Within PET-OMat-S (machine-learned potential), SrCuP (space group P-6m2) is found to have a lowest optical-branch frequency at the BZ center (negative for an imaginary mode) of 129.3 cm⁻¹.